pseudomorphic V film on Ni(111) by r2SCAN+rVV10 → lower principal misfit strain (positive if stretched) (against its own bcc (110)) -17.6 %, higher principal misfit strain (positive if stretched) (against its own bcc (110)) 0.9 %, biaxial misfit strain (positive if stretched) (against fcc (111) at the same volume per atom) -7.5 %
the first intermediate in the aqueous cleavage of the Si-Si bond of SiH2F-SiH3 (a cluster model of silicon) by HF2⁻, 3 further explicit waters, etchant at 1 mol/L, associative path; at this point: adduct by B3LYP-D4/C-PCM → Si-Si distance (bond to the leaving group) 2.357 Å